Computed values

We ran DFT-PBEsol on ordered Mg0.25Cd0.25Zn0.5O (space group Cm) and found that its distance from zinc to the closest atom in its first coordination shell is 1.952 Å and its maximum distance from Zn to its first-shell neighbors is 2.023 Å.

When MgCd3Zn3O7 (space group Cm) is calculated with DFT-PBE, the distance from zinc to the closest atom in its first coordination shell is 1.989 Å and the maximum distance from Zn to its first-shell neighbors is 2.027 Å.

When ordered Mg0.5Cd0.25Zn0.25S (space group Pm) is calculated with DFT-PBEsol, the distance from zinc to the closest atom in its first coordination shell is 2.335 Å and the maximum distance from Zn to its first-shell neighbors is 2.373 Å.

When ZnSn2GeO4 (space group Cm) is calculated with DFT-PBE, the distance from zinc to the closest atom in its first coordination shell is 2.063 Å and the maximum distance from Zn to its first-shell neighbors is 2.064 Å.

When Sc3Zn2CdGa3O12 (space group Cm) is calculated with DFT-PBEsol, the distance from zinc to the closest atom in its first coordination shell is 1.940 Å and the maximum distance from Zn to its first-shell neighbors is 1.978 Å.

We ran DFT-PBEsol on MgZn6O7 (space group C2/m) and found that its distance from zinc to the closest atom in its first coordination shell is 2.126 Å and its maximum distance from Zn to its first-shell neighbors is 2.148 Å.